DFT results

Within DFT-r2SCAN, PtSr2SbO6 (space group No. 12) is found to have an electron DOS mass mde of 10 m_e, an effective density of states for electrons at room temperature of 8.2e+20 cm^-3, an energy distance to the next-lowest conduction band with the same spin orientation of 2.50 eV, a mh* of 2.8 m_e, a density of states effective mass of holes of 5.9 m_e and a valence-band effective DOS at room temperature of 3.6e+20 cm^-3. Within DFT-r2SCAN, InCu2Ca5 (space group No. 140) is found to have a mean imaginary dielectric constant ε₂ due to interband transitions at wavelengths of 800 to 2500 nm of 35. BeW2B (space group No. 38) was studied in DFT-r2SCAN, where its DOS at EF with SOC equals 0.36 per eV per atom and its E_coh (SOC) equals 6.66 eV per atom. C12H32Er2O22 (space group No. 2) was studied in r2SCAN+rVV10 shifted to the HSE06 gap, where its index of refraction at 30° to the a-axis for a wavelength of 589 nm equals 1.57, its index of refraction at 589 nm for light polarized 47° from the c-axis equals 1.58 and its real part of the refractive index at 589 nm with the electric field 43° off the b axis equals 1.61. Within DFT-HSE06, Cs2Co(SO4)2·6H2O (space group P21/c) is found to have a calculated band gap of 5.13 eV. Within r2SCAN+U, Pb2CuB2O6 (space group No. 14) is found to have an average volume per atom of 12.7 A^3/atom. Within DFT-r2SCAN, Sr6ON2F3 (space group C2/m) is found to have a number of interstitial electrons per formula unit of 0.25. NH4NaLi2S2O8 (space group No. 5) was studied in DFT-r2SCAN, where its stiffness coefficient c44 equals 18.5 GPa, its stiffness coefficient c55 equals 16.5 GPa, its stiffness coefficient c66 equals 21.2 GPa, its stiffness coefficient c15 equals 2.2 GPa, its stiffness coefficient c25 equals -2.7 GPa and its stiffness coefficient c35 equals 0.5 GPa. K2CdCr2O8·2H2O (space group No. 2) was studied in DFT-r2SCAN, where its energy separation ΔE to the next valence band equals 0.18 eV. Ca5Ge2As2 (space group No. 64) was studied in r2SCAN+rVV10, where its smallest germanium–germanium separation d_min equals 2.42 Å and its first-neighbor distance r(Ca–As) equals 2.96 Å. Within DFT-r2SCAN, AlGaCuTa (space group No. 47) is found to have an electric field gradient (EFG) Vzz at aluminum nuclei of 3.21 ×10²¹ V/m², an EFG asymmetry parameter η at the Al site of 0.47, a magnitude of e²qQ/h at the Al site of 11.4 MHz and a highest Al NQR frequency of 3.28 MHz. Within r2SCAN+rVV10, CsLi2BrCl2 (space group Cmcm) is found to have a first-neighbor distance r(Li–Cl) of 2.27 Å, a first-neighbor distance r(Li–Br) of 2.54 Å and a first-neighbor distance r(Cs–Cl) of 3.63 Å. Ga4Zn2Sr3 (space group No. 12) was studied in DFT-r2SCAN, where its bare Drude plasma energy equals 3.64 eV, its lowest bare plasma energy over all polarisations equals 2.65 eV, its lowest plasmon excitation energy equals 11.23 eV, its quasi-static Q_LSPR (−ε1/ε2) at 633 nm equals 0.88, its αs (opaque sample) equals 44 % and its luminous transmittance of a 10 nm thick film equals 53 %. CoLi3H6 (space group No. 12) was studied in DFT-r2SCAN, where its E_f equals -0.36 eV per atom. Within DFT-r2SCAN, NiWP (space group No. 189) is found to have a W 5d projected DOS at the Fermi level (states/eV per W atom) of 1.31, a Ni 3d projected DOS at the Fermi level (states/eV per Ni atom) of 0.71 and a P 3p projected DOS at the Fermi level (states/eV per P atom) of 0.18. AuRb3Cs2P2 (space group No. 194) was studied in r2SCAN+rVV10, where its average volume of cesium atoms by Bader partitioning equals 41.8 Å³, its average volume of rubidium atoms by Bader partitioning equals 30.1 Å³, its average volume of gold atoms by Bader partitioning equals 34.8 Å³ and its average volume of phosphorus atoms by Bader partitioning equals 42.4 Å³. InAg4Y (space group No. 216) was studied in DFT-r2SCAN, where its Y 4d projected DOS at the Fermi level (states/eV per Y atom) equals 0.12, its Ag 4d projected DOS at the Fermi level (states/eV per Ag atom) equals 0.007, its In 5s projected DOS at the Fermi level (states/eV per In atom) equals 0.003 and its In 5p projected DOS at the Fermi level (states/eV per In atom) equals 0.14. BaFe2CmO5 (space group P4/mmm) was studied in r2SCAN+U, where its occupation n_5p per Ba atom equals 5.9, its occupied Ba 5p band center relative to the valence band maximum equals -12.81 eV, its occupation n_3d per Fe atom equals 5.9, its occupied Fe 3d band center relative to the valence band maximum equals -6.16 eV, its Cm 6d orbital occupancy per atom equals 1.3 and its occupied Cm 6d band center relative to the VBM equals -4.71 eV. Within DFT-r2SCAN, Pm2PrRb3O6 (space group No. 12) is found to have an average volume per atom of 18.8 A^3/atom. Within r2SCAN+U shifted to the HSE06 gap, InVF4 (space group C2/c) is found to have a n∞ of 1.87, a high-frequency relative permittivity of 3.49, an optical constant n at 589 nm of 1.98, a Δn(λ → ∞) of 0.123, a birefringence at a wavelength of 589 nm of 0.263 and a threshold energy for direct absorption of 1 per micrometer of 2.18 eV. ScYCa2 (space group No. 99) was studied in DFT-r2SCAN, where its E_f equals 0.10 eV per atom. NpCoCsSe3 (space group No. 63) was studied in r2SCAN+rVV10 shifted to the HSE06 gap, where its n∞ equals 3.03, its high-frequency relative permittivity equals 9.20, its optical constant n at 589 nm equals 2.57, its Δn(λ → ∞) equals 1.422, its birefringence at a wavelength of 589 nm equals 0.746 and its threshold energy for direct absorption of 1 per micrometer equals 0.84 eV. Zn5Rh6B (space group No. 71) was studied in DFT-r2SCAN, where its L* equals 76, its a* equals -2, its b* (CIELAB color) equals 1 and its C* equals 2. Within r2SCAN+rVV10, C11H13BrO2Se (space group No. 9) is found to have an electron m* (∥ c) of 0.84 m_e and an electron effective mass perpendicular to the bc plane of 11 m_e. Ta5W4Fe (space group P4/mmm) was studied in DFT-r2SCAN, where its resistivity × MFP, worst axis equals 20.4 ×10⁻¹⁶ Ω m². PuSc2I6 (space group No. 12) was studied in r2SCAN+rVV10, where its effective mass of electrons equals 5.50 m_e. Ni2HfMg (space group No. 225) was studied in DFT-r2SCAN, where its Hf 5d projected DOS at the Fermi level (states/eV per Hf atom) equals 0.78 and its Ni 3d projected DOS at the Fermi level (states/eV per Ni atom) equals 0.55. NiFeHf2 (space group No. 123) was studied in DFT-r2SCAN, where its R(450 nm) equals 42 %, its R(550 nm) equals 48 %, its R(633 nm) equals 46 % and its R(650 nm) equals 46 %. Pb3Ba (space group No. 166) was studied in DFT-r2SCAN, where its interband ε2 at 0.5 eV equals 93, its interband ε2 at 0.75 eV equals 59, its interband ε2 at 1 eV equals 40, its interband ε2 at 1.25 eV equals 30, its interband ε2 at 1.5 eV equals 26 and its interband ε2 at 2 eV equals 19. Within DFT-r2SCAN, FeCo2Rh9 (space group P4/mmm) is found to have a resistivity × MFP, worst axis of 8.02 ×10⁻¹⁶ Ω m² and a current spin polarisation P of 25 %. Within DFT-r2SCAN, Co4ScLaB4 (space group No. 123) is found to have a shear modulus of 100 GPa, a modulus of elasticity of 251 GPa, a transverse contraction ratio of 0.25, a mass density of 6.62 g/cc, a bulk modulus of elasticity of 165 GPa and a universal anisotropy index A^U of 0.42. VRbS3 (space group No. 36) was studied in r2SCAN+rVV10, where its effective mass of electrons equals 2.70 m_e.